AlNi2 (Cmc2_1, no. 36); HSE06; volume per atom: 12 Å³/atom
TiTa2W (P4/mmm), on the lattice of TiTa2Cr; r2SCAN; lowest optical-branch frequency at the BZ center (negative for an imaginary mode): 93.41 1/cm
GeSi11 (Pmm2, no. 25); r2SCANh; calculated E_gap: 1.2 eV
AlCa2O6Ta (Fm-3m, no. 225); GAM; volume per atom: 12 Å³/atom
AlOPTe3 (P1, no. 1); PBEsol; conduction-band effective mass: 0.43 mₑ
CaLaPb6 (Fm-3m, no. 225); PBEsol; transverse elastic wave velocity in the polycrystal: 1.407 km s⁻¹; Debye temperature from elastic wave velocities: 152.8 K
CCrTa (P3m1, no. 156); rMS-RPBEl; volume per atom: 12 Å³/atom
Hg5Se2Te4Zn (P3m1, no. 156); r2SCAN; volume per atom: 32 Å³/atom
CsSrInI6 (P312); HSE06; calculated direct band gap: 2.849 eV
VRu3 (Pm-3m); SCAN; electronic density of states near the Fermi level (within about 0.2 eV): 1.083 states/eV per atom; mean carrier speed at the Fermi energy: 4.642 10⁵ m/s
BrCl5Sr3 (Amm2, no. 38); PET-OMat-S (machine-learned potential); formation energy from the elements: -2.6 eV atom⁻¹
Al2SSe2 (I4_1md, no. 109); r2SCAN+D3(BJ) (remark: without LO-TO splitting); maximum zone-center phonon frequency (no LO-TO splitting): 510 1/cm
Br2Cl2Cs2Pt (Pmm2, no. 25), -3% biaxial strain parallel to (001); PET-OMAD-S (machine-learned potential) (remark: without LO-TO splitting); maximum zone-center phonon frequency (no LO-TO splitting): 315 1/cm
TiMn2Ga (Fm-3m), -2.4% biaxial strain in the (001) plane; r2SCAN+rVV10 (remark: doubtful); electronic density of states near the Fermi level (within about 0.2 eV): 0.800 states/eV per atom; mean carrier speed at the Fermi energy: 3.579 10⁵ m/s; spin polarisation of the electronic states near the Fermi level: -14.04 %; largest atomic spin magnetic moment: 3.028 μ_B; strain energy per atom: 5.334 meV/atom; average in-plane normal stress (+ tensile, − compressive): -1.903 GPa
AlCl6Cs2Li (Fm-3m, no. 225); r2SCAN+D4; static dielectric constant κ: 19
Ge2S3SeSn2 (R3m, no. 160), under +1.12% shear between [1-100] and [0001]; PBEsol; strain energy per atom: 0.276 meV/atom; shear stress: 0.392 GPa